1. amorphous Ga-Zn oxide (Ga:Zn = 1:1), O atom (bonded to 1 Ga and 3 Zn at 1.82 to 2.11 Å), defect-free, quenched sample 5: LAK on r²SCAN geometries (remark: such values missed their lab check; a learned potential made the glass) quadrupole coupling C_Q of ¹⁷O -2.48 MHz